First-principles data

1. alpha-Zr (No. 194), at 2 GPa: optB86b-vdW lowest q = 0 optical phonon frequency ν_opt (minus sign if imaginary) 68.95 cm^-1
2. ZnAl2O4 spinel (Fd-3m), at 6 GPa: PBEsol lowest q = 0 optical phonon frequency ν_opt (minus sign if imaginary) 193.2 cm^-1, lattice thermal conductivity at 300 K, averaged over x, y and z 33.57 W/m·K, isotropic average of the lattice thermal conductivity tensor at 300 K in the absence of isotopic disorder 34.64 W/m·K [measured: ZnAl2O4 (Fd-3m) at ambient pressure: thermal conductivity 27.3 W/(m K) (ceramic, 97.0% dense, xenon flash)]
3. RbO3Br (No. 160), (0001) in-plane biaxial strain of +1%: PBEsol lowest q = 0 optical phonon frequency ν_opt (minus sign if imaginary) 73.56 cm^-1
4. Al3AsSb2 (P3m1), +3% uniaxial strain along [0001]: PBEsol lowest q = 0 optical phonon frequency ν_opt (minus sign if imaginary) 46.87 cm^-1, lattice thermal conductivity at 300 K, averaged over x, y and z 27.55 W/m·K, 300 K lattice thermal conductivity (LTC) transverse to the c axis 29.86 W/m·K, lattice thermal conductivity κL along c at 300 K 22.93 W/m·K, isotropic average of the lattice thermal conductivity tensor at 300 K in the absence of isotopic disorder 28.01 W/m·K